r2SCAN with a full core hole predicts that an O atom (of a hydroxyl; neighbours Ga at 1.89 Å (which has 4 O), Zn at 2.02 Å (4 O); H at 0.973 Å; 0.97 Å from the defect) at interstitial H (charge +1; as a hydroxyl; nearest metals Ga at 2.4 Å, Zn at 2.5 Å, Ga at 2.7 Å, Ga at 3.4 Å and Zn at 3.5 Å) in low-density amorphous structure of InGaZnO4 at 5.24 grams per cubic centimetre (broadening of 1 eV, energy axis shifted so the ZnO peak matches experiment) (remark: not checked against measurements; a learned potential made the glass) has a peak cross-section of the O K-edge absorption (1st of 3 peaks) of 1.32 Mb, a peak cross-section of the O K-edge absorption (2nd of 3 peaks) of 1.25 Mb and a peak cross-section of the O K-edge absorption (3rd of 3 peaks) of 0.44 Mb.
LAK with a full core hole on r2SCAN geometries predicts that an O atom (neighbours Ga at 1.85 Å (which has 4 O), Ga at 1.87 Å (5 O), Ga at 1.90 Å (5 O)) in Ga2O3 in the amorphous phase (defect-free quenched configuration #4, spectral broadening 1 eV, measured ZnO peak used as the energy calibration standard) (remark: not checked against measurements; a learned potential made the glass) has a peak cross-section of the O K-edge absorption (1st of 3 peaks) of 1.21 Mb, a peak cross-section of the O K-edge absorption (2nd of 3 peaks) of 0.75 Mb and a peak cross-section of the O K-edge absorption (3rd of 3 peaks) of 0.71 Mb.
r2SCAN with a full core hole predicts that an O atom (of a hydroxyl; neighbours Ga at 2.15 Å (which has 5 O), In at 2.16 Å (5 O); H at 0.967 Å; 0.97 Å from the defect) at interstitial H (charge +1; as a hydroxyl; nearest metals Ga at 2.6 Å, In at 2.6 Å, In at 2.6 Å, In at 3.0 Å and Zn at 3.2 Å) in non-crystalline In–Ga–Zn oxide with [In]:[Ga]:[Zn] = 3:1:1 (broadening of 1 eV, energy axis shifted so the ZnO peak matches experiment) (remark: not checked against measurements; a learned potential made the glass) has a peak cross-section of the O K-edge absorption (1st of 3 peaks) of 1.01 Mb, a peak cross-section of the O K-edge absorption (2nd of 3 peaks) of 1.09 Mb and a peak cross-section of the O K-edge absorption (3rd of 3 peaks) of 0.73 Mb.
LAK with a full core hole on r2SCAN geometries predicts that an O atom (neighbours Zn at 1.99 Å (which has 4 O), In at 2.12 Å (5 O), In at 2.16 Å (5 O)) in non-crystalline In–Ga–Zn oxide with [In]:[Ga]:[Zn] = 5:1:6 (defect-free quenched configuration #2, spectral broadening 1 eV, measured ZnO peak used as the energy calibration standard) (remark: not checked against measurements; a learned potential made the glass) has a peak cross-section of the O K-edge absorption (1st of 3 peaks) of 0.99 Mb, a peak cross-section of the O K-edge absorption (2nd of 3 peaks) of 0.65 Mb and a peak cross-section of the O K-edge absorption (3rd of 3 peaks) of 0.45 Mb.
r2SCAN with half a core hole gives an O atom (neighbours Ga at 1.81 Å (which has 4 O), Zn at 1.87 Å (4 O), In at 2.27 Å (6 O)) in non-crystalline In–Ga–Zn oxide with [In]:[Ga]:[Zn] = 3:1:2 (defect-free cell from quench 3, reconstructed into a lower-energy geometry, 1 eV spectral smearing, energy scale anchored to the experimental peak of ZnO) (remark: not checked against measurements; a learned potential made the glass) a peak cross-section of the O K-edge absorption (1st of 3 peaks) of 0.84 Mb, a peak cross-section of the O K-edge absorption (2nd of 3 peaks) of 1.04 Mb and a peak cross-section of the O K-edge absorption (3rd of 3 peaks) of 0.64 Mb.
r2SCAN with half a core hole predicts that an O atom (neighbours Ga at 1.81 Å (which has 4 O), Zn at 1.94 Å (4 O), Ga at 1.98 Å (4 O); 2.94 Å from the defect) at an O vacancy (charge 0; the missing O was bonded to 1 In, 1 Ga and 2 Zn; nearest metals Ga at 1.6 Å, Zn at 1.7 Å, In at 2.4 Å, Zn at 2.6 Å and Zn at 3.3 Å) in amorphous In-Ga-Zn oxide (In:Ga:Zn = 1:1:4) (1 eV broadening, energy scale calibrated to ZnO's measured peak) (remark: not checked against measurements; a learned potential made the glass) has a peak cross-section of the O K-edge absorption (1st of 3 peaks) of 0.67 Mb, a peak cross-section of the O K-edge absorption (2nd of 3 peaks) of 1.28 Mb and a peak cross-section of the O K-edge absorption (3rd of 3 peaks) of 0.45 Mb.
r2SCAN with half a core hole predicts that the mean spectrum of 8 random O atoms in amorphous In-Ga-Zn oxide (In:Ga:Zn = 4:1:1) (defect-free, quenched sample 3, 1 eV broadening, energy scale calibrated to ZnO's measured peak) (remark: not checked against measurements; a learned potential made the glass) has a peak cross-section of the O K-edge absorption (1st of 2 peaks) of 1.02 Mb and a peak cross-section of the O K-edge absorption (2nd of 2 peaks) of 0.89 Mb.
LAK with a full core hole on r2SCAN geometries predicts that an O atom (neighbours Ga at 1.96 Å (which has 5 O), In at 2.03 Å (5 O), In at 2.18 Å (5 O), In at 2.35 Å (6 O)) in non-crystalline In–Ga–Zn oxide with [In]:[Ga]:[Zn] = 2:1:1 (defect-free quenched configuration #1, spectral broadening 1 eV, measured ZnO peak used as the energy calibration standard) (remark: not checked against measurements; a learned potential made the glass) has a peak cross-section of the O K-edge absorption (1st of 5 peaks) of 0.71 Mb, a peak cross-section of the O K-edge absorption (2nd of 5 peaks) of 0.85 Mb, a peak cross-section of the O K-edge absorption (3rd of 5 peaks) of 0.82 Mb, a peak cross-section of the O K-edge absorption (4th of 5 peaks) of 0.67 Mb and a peak cross-section of the O K-edge absorption (5th of 5 peaks) of 0.47 Mb.
LAK with a full core hole on r2SCAN geometries predicts that an O atom (neighbours In at 2.07 Å (which has 5 O), In at 2.08 Å (6 O), In at 2.10 Å (5 O); 2.94 Å from the defect) at an O vacancy (charge +2; the missing O was bonded to 3 In; nearest metals In at 2.4 Å, In at 2.6 Å, In at 2.8 Å, In at 3.8 Å and In at 3.9 Å) in In2O3 in the amorphous phase (broadening of 1 eV, energy axis shifted so the ZnO peak matches experiment) (remark: not checked against measurements; a learned potential made the glass) has a peak cross-section of the O K-edge absorption (1st of 3 peaks) of 0.78 Mb, a peak cross-section of the O K-edge absorption (2nd of 3 peaks) of 0.72 Mb and a peak cross-section of the O K-edge absorption (3rd of 3 peaks) of 0.60 Mb.
r2SCAN with half a core hole predicts that an O atom (neighbours In at 2.07 Å (which has 5 O), In at 2.14 Å (6 O), In at 2.15 Å (5 O), In at 2.19 Å (6 O)) in amorphous In-Ga-Zn oxide (In:Ga:Zn = 10:1:1) (defect-free, quenched sample 1, 1 eV broadening, energy scale calibrated to ZnO's measured peak) (remark: not checked against measurements; a learned potential made the glass) has a peak cross-section of the O K-edge absorption (1st of 4 peaks) of 1.05 Mb, a peak cross-section of the O K-edge absorption (2nd of 4 peaks) of 0.74 Mb, a peak cross-section of the O K-edge absorption (3rd of 4 peaks) of 0.90 Mb and a peak cross-section of the O K-edge absorption (4th of 4 peaks) of 0.82 Mb.
r2SCAN with a full core hole predicts that an O atom (neighbours Ga at 1.88 Å (which has 5 O), In at 2.15 Å (5 O), In at 2.16 Å (5 O), In at 2.33 Å (7 O)) in amorphous In-Ga-O with In:Ga = 1:1 (defect-free quenched configuration #1, spectral broadening 1 eV, measured ZnO peak used as the energy calibration standard) (remark: not checked against measurements; a learned potential made the glass) has a peak cross-section of the O K-edge absorption (1st of 3 peaks) of 1.11 Mb, a peak cross-section of the O K-edge absorption (2nd of 3 peaks) of 0.80 Mb and a peak cross-section of the O K-edge absorption (3rd of 3 peaks) of 0.57 Mb.
r2SCAN with a full core hole gives an O atom (neighbours Ga at 1.83 Å (which has 4 O), Zn at 2.16 Å (5 O), Zn at 2.18 Å (5 O), In at 2.19 Å (5 O); 3.35 Å from the defect) at an O vacancy (charge +2; the missing O was bonded to 2 In and 2 Zn; nearest metals Zn at 1.7 Å, In at 2.6 Å, Ga at 3.0 Å, Zn at 3.1 Å and Zn at 3.2 Å) in non-crystalline In–Ga–Zn oxide with [In]:[Ga]:[Zn] = 1:1:2 (broadening of 1 eV, energy axis shifted so the ZnO peak matches experiment) (remark: not checked against measurements; a learned potential made the glass; includes a lasting rearrangement of the glass) a peak cross-section of the O K-edge absorption (1st of 3 peaks) of 1.02 Mb, a peak cross-section of the O K-edge absorption (2nd of 3 peaks) of 0.45 Mb and a peak cross-section of the O K-edge absorption (3rd of 3 peaks) of 0.44 Mb.